First-principles data

orthorhombic BSc4Se3 (space group #65)
functional: r2SCAN+rVV10
B_0: 94 GPa

hexagonal Sc-Ir-In compound Sc3Ir2In3 (space group #189), (21-30) surface
functional: r2SCAN+rVV10
surface formation energy: 1.62 J m-2